non-crystalline In-Ga oxide of metal composition In:Ga = 3:1, In atom (bonded to 6 O at 2.06 to 2.38 Å), defect-free, quenched sample 7
functional: LAK on r2SCAN geometries
remark: such values missed their lab check, which had only other elements; a learned potential made the glass
quadrupole coupling C_Q of ¹¹⁵In: -300 MHz

non-crystalline In-Zn oxide of metal composition In:Zn = 2:1, In atom (bonded to 5 O; 2.64 Å from the defect) at interstitial H (charge -1; as a hydroxyl; nearest metals Zn at 2.2 Å, In at 2.3 Å, In at 2.4 Å, In at 2.6 Å and Zn at 2.7 Å)
functional: HSE06 on r2SCAN geometries
remark: such values missed their lab check, which had only other elements; a learned potential made the glass; it may ionize in a larger cell; metals trap two of the electrons, and in HSE06 such forms are almost never as stable as charge +1; includes a lasting rearrangement of the glass
quadrupole coupling C_Q of ¹¹⁵In: 167 MHz

amorphous In-Ga oxide (In:Ga = 2:1), In atom (neighbours O at 2.08, 2.10, 2.20 and 2.25 Å; H at 1.79 Å; nearest metal In at 3.17 Å; 1.79 Å from the defect) at interstitial H (charge -1; as H on metal; nearest metals In at 1.8 Å, In at 2.3 Å, Ga at 2.5 Å, In at 3.2 Å and Ga at 3.5 Å)
functional: HSE06 on r2SCAN geometries
remark: such values missed their lab check, which had only other elements; a learned potential made the glass; usually not the lowest form at this charge
quadrupole coupling C_Q of ¹¹⁵In: 236 MHz
field-gradient asymmetry η: 0.61

amorphous 4:1:1 indium-gallium-zinc oxide, In atom (neighbours O at 2.08, 2.10, 2.14, 2.17 and 2.21 Å; nearest metal Zn at 3.16 Å; 2.41 Å from the defect) at an O vacancy (charge +2; the missing O was bonded to 2 In and 1 Ga; nearest metals Ga at 2.2 Å, In at 2.3 Å, In at 2.4 Å, Zn at 3.0 Å and In at 3.0 Å)
functional: LAK on r2SCAN geometries
remark: such values missed their lab check, which had only other elements; a learned potential made the glass; includes a lasting rearrangement of the glass
quadrupole coupling C_Q of ¹¹⁵In: 253 MHz
field-gradient asymmetry η: 0.54